{"compound": "one adsorbed Hf atom on an Pd(100) substrate", "method": "r²SCAN+rVV10", "remark": "this method missed its lab check on metal adatoms; the slab's magnetism may be an artefact", "energy change on adsorbing an isolated atom on the surface (negative if bound) [eV]": -8.580}
{"compound": "a single Ru adatom on Ni(111) under 1.5% of biaxial tension", "method": "r²SCAN+rVV10", "remark": "this method missed its lab check on metal adatoms", "energy change on adsorbing an isolated atom on the surface (negative if bound) [eV]": -4.659}
{"compound": "a single Mn adatom on diamond(111), with one H on each top C atom", "method": "HSE06+D3(BJ)//r²SCAN+rVV10", "remark": "the same calculation in r2SCAN+rVV10 missed its lab check on metal adatoms", "energy change on adsorbing an isolated atom on the surface (negative if bound) [eV]": -0.308}
{"compound": "single Ir adatom on 0.25 ML C/Ir(111)", "method": "r²SCAN+rVV10", "remark": "this method missed its lab check on metal adatoms; the added element's arrangement is assumed", "energy change on adsorbing an isolated atom on the surface (negative if bound) [eV]": -7.687}
{"compound": "lone fluorine adatom on monolayer MoTe2", "method": "HSE06+D3(BJ)//r²SCAN+rVV10", "remark": "not checked against measurements", "energy change on adsorbing an isolated atom on the surface (negative if bound) [eV]": -2.004}
{"compound": "one Pd adatom on a θ-TaN(0001) slab whose next N layer is wholly NH", "method": "r²SCAN+rVV10", "remark": "this method missed its lab check on metal adatoms; the program warned about an electronic state; the slab's magnetism may be an artefact; an idealized termination", "energy change on adsorbing an isolated atom on the surface (negative if bound) [eV]": -1.371}
{"compound": "single W adatom on Cu(100) with 0.25 ML Ge substituted into the top layer", "method": "RPBE", "remark": "the same calculation in r2SCAN+rVV10 missed its lab check on metal adatoms; the adatom is metastable, as it's lower once it enters or rearranges the surface; functionals disagree on its spin; the added element's arrangement is assumed", "energy change on adsorbing an isolated atom on the surface (negative if bound) [eV]": -2.915}
{"compound": "single W adatom on Ta(110) with 0.25 ML Mg substituted into the top layer", "method": "DFT (PBEsol)", "remark": "the same calculation in r2SCAN+rVV10 missed its lab check on metal adatoms; the adatom is metastable, as it's lower once it enters or rearranges the surface; the added element's arrangement is assumed", "energy change on adsorbing an isolated atom on the surface (negative if bound) [eV]": -7.121}
{"compound": "a single Au adatom on Pt(111) under 1.5% of biaxial compression", "method": "RPBE", "remark": "the same calculation in r2SCAN+rVV10 missed its lab check on metal adatoms", "energy change on adsorbing an isolated atom on the surface (negative if bound) [eV]": -2.214}
{"compound": "one adsorbed Ti atom on an Au(100) substrate", "method": "DFT (PBEsol)", "remark": "the same calculation in r2SCAN+rVV10 missed its lab check on metal adatoms; the adatom is metastable, as it's lower once it enters or rearranges the surface; functionals disagree on its spin", "energy change on adsorbing an isolated atom on the surface (negative if bound) [eV]": -5.167}
{"compound": "single tantalum adatom on titanium (0001) subjected to 1.5% in-plane biaxial compression", "method": "r²SCAN+rVV10", "remark": "this method missed its lab check on metal adatoms; functionals disagree on its spin", "energy change on adsorbing an isolated atom on the surface (negative if bound) [eV]": -6.124}
{"compound": "Pt single adatom on one-layer WS2, 1.5% biaxial stretch", "method": "r²SCAN+rVV10", "remark": "this method missed its lab check on metal adatoms", "energy change on adsorbing an isolated atom on the surface (negative if bound) [eV]": -2.901}
{"compound": "single Pd adatom on clean TiC(100)", "method": "r²SCAN+rVV10", "remark": "this method missed its lab check on metal adatoms", "energy change on adsorbing an isolated atom on the surface (negative if bound) [eV]": -3.519}
{"compound": "one adsorbed S atom on an Ru(10-10) substrate", "method": "r²SCAN+rVV10", "remark": "not checked against measurements; the slab's magnetism may be an artefact", "energy change on adsorbing an isolated atom on the surface (negative if bound) [eV]": -6.194}
{"compound": "a single Ta adatom on monolayer h-BN under 3% of biaxial tension", "method": "DFT (PBEsol)", "remark": "the same calculation in r2SCAN+rVV10 missed its lab check on metal adatoms", "energy change on adsorbing an isolated atom on the surface (negative if bound) [eV]": -1.419}
{"compound": "lone Co atom adsorbed on Ag(111) with both in-plane lattice constants expanded by 1.5%", "method": "r²SCAN+rVV10", "remark": "this method missed its lab check on metal adatoms", "energy change on adsorbing an isolated atom on the surface (negative if bound) [eV]": -2.628}